{"formula": "Y₃Zn₂Al₂Si₄As", "sg": "No. 160", "case": "(011̄8) surface plane", "xc": "r2SCAN meta-GGA", "surface energy σ [J/m²]": 0.8}
{"formula": "Al₃Te₅", "sg": "No. 4", "case": "(021) surface plane", "xc": "r2SCAN meta-GGA", "remark": "may be polar", "surface energy σ [J/m²]": 0.3}
{"formula": "Ca₃Al₂Sb₄", "sg": "No. 58", "case": "(010) surface plane", "xc": "r2SCAN meta-GGA", "surface energy σ [J/m²]": 0.6}
{"formula": "Ag₂HgGeTe₃S", "sg": "No. 8", "case": "(001) surface plane", "xc": "r²SCAN+rVV10", "surface energy σ [J/m²]": 0.4}